orthorhombic Cs2 Li1 O4 P1 (Cmc2<sub>1</sub>), V<sub>Cs</sub> (q = 0) center (7-fold site), 32-atom supercell by GGA-PBEsol -> total spin magnetic moment of the cell 1 Bohr magnetons, highest spin magnetic moment among all atomic sites 0.076 Bohr magnetons
cubic Bi1 Zr1(001) (P2<sub>1</sub>3), 8.6-Å-thick slab by PET-OMAD-S (machine-learned potential) -> surface energy per unit area 1.05 J m⁻²
tetragonal As1 Pt5 Tl1 (P4/mmm), V<sub>Tl</sub> (q = 0) center, 28-atom supercell by r²SCAN -> average nearest-neighbor outward relaxation at the defect site -0.089 Å, largest displacement of a host atom 0.120 Å
monoclinic Ba2 Bi2 In2 P1 (C2/m), Sn<sub>Bi</sub> center, 1-in-8 replacement by HSE -> DOS within ~0.4 eV of E<sub>F</sub> 0.253 states/eV per atom